Computed values

Formula & Symmetry & Method & Remark & ΔEf [eV/atom] & experiment \\
\hline
CoBiTe & Pmn2_1 & LDA & - & -0.07 & - \\
GeInSbSe & P3m1 & rev-vdW-DF2 & - & -0.19 & - \\
CdPbSnS3 & Pmn2_1 & PBEsol & - & -0.52 & - \\
ordered AlSb0.75As0.25 & Pm-3m & LDA & - & -0.02 & - \\
NbRhNi4 & F-43m & r²SCAN+rVV10 & - & -0.25 & - \\
ZnAl2SnAs4 & I-42m & HSE06 & - & -0.44 & - \\
LiAgAl2Te2Se2 & C2 & PET-OMat-S (machine-learned potential) & - & -0.68 & - \\
ordered Sr0.5Ca0.5WO4 & I-4 & r2SCAN & - & -2.88 & - \\
GeSn2S3Se3 & R3 & r²SCAN+D3(BJ) & - & -0.41 & - \\
ordered Sn0.5Ge0.125Si0.375 & R3m & PBEsol & - & 0.18 & - \\
CaMgH2N2 & Pnnm & PET-OMat-S (machine-learned potential) & - & -0.64 & - \\
Pb4Sn2S2TeSe3 & C2 & r²SCAN+SOC & doubtful: it includes the strain energy of another functional's geometry & -0.47 & - \\
Mg2B & P-3m1 & SCAN+rVV10 & - & -0.07 & - \\
Cu2GaBS4 & I-42m & MACE-MPA-0 (machine-learned potential) & - & -0.43 & - \\
KRbLaYTe4 & P2/m & LDA & - & -1.43 & - \\
Au2PdCuIn2 & C2 & r²SCAN-L & doubtful: it includes the strain energy of another functional's geometry & -0.17 & - \\
FrCs2ScF6 & I4/m & r²SCAN+SOC & - & -3.53 & - \\
BaPdAs & P-6m2 & r²SCAN-L & - & -1.02 & - \\
K2BaMo2O8 & R-3m & WC & - & -2.51 & - \\
K2NiF4-type Ca2SiO4 & - & TM & - & -3.07 & Ca2SiO4 (β, P21/c): formation enthalpy -551.5 kcal/mol (298 K) \\
ordered Mg0.25Cd0.75Se0.25Te0.75 & Amm2 & PBEsol & - & -0.53 & - \\
Mn2PtSn & F-43m & optPBE-vdW & not the ground state & 0.00 & - \\
Ir4Ga4AlB & C2/m & PBEsol & - & -0.40 & - \\
Mo4GaGe & P4/mmm & rSCAN & doubtful: it includes the strain energy of another functional's geometry & -0.07 & - \\
CuTlTe2 & I-42d & SOGGA & - & -0.04 & CuTlTe2 (phase not stated): formation enthalpy -72.6 kJ/mol (298 K, EMF) \\
Na2SnBr4 & Cmmm & MS1 & - & -1.33 & - \\
MgYPdRh & F-43m & MS2 & - & -0.68 & - \\
Ag3NiCu2Sn2 & Amm2 & SevenNet-0 (machine-learned potential) & - & 0.05 & - \\
Na2SnZrSeS3 & Pm & r2SCAN & - & -1.34 & - \\
ordered HfSiTe0.5Se0.5 & P4mm & r2SCAN & - & -0.93 & - \\
AuPdIn & C2/m & AM05 & doubtful: it includes the strain energy of another functional's geometry & -0.35 & - \\
CaIr2SiGe & I4mm & PET-OMat-S (machine-learned potential) & - & -0.79 & - \\